DFT results

Formula & System & Functional & Remark & Phonon frequency (below which 50% of the heat is carried) [THz] & Phonon mean free path (below which 50% of the heat is carried) [nm] \\
\hline
aluminium nitride & Mg interstitial defect, 1e20 neutral defects per cm³ at 300 K, in the relaxation time approximation & PBEsol (partly with r²SCAN force constants) + T-matrix and Boltzmann transport & the same calculation in r2SCAN missed its lab check & 2.7 & 710 \\